Computed values

[DFT (PBEsol)] OH-terminated α-cristobalite SiO2(101) with 4.9 single Si-OH groups per nm², band of the rock of CH2 bonded to C and Si (mixed with the rock of CH3 bonded to C; rock of CH2 bonded to two C; one mode per cell) at the reacting site after the step O-H* + Si(nPr)Cl3 → O-Si(nPr)Cl2* + HCl, slab model with a cell area of 1.6 nm² (remark: not checked against measurements; the product may have lower forms): infrared intensity (per cell, field normal to the surface) = 1.7 km/mol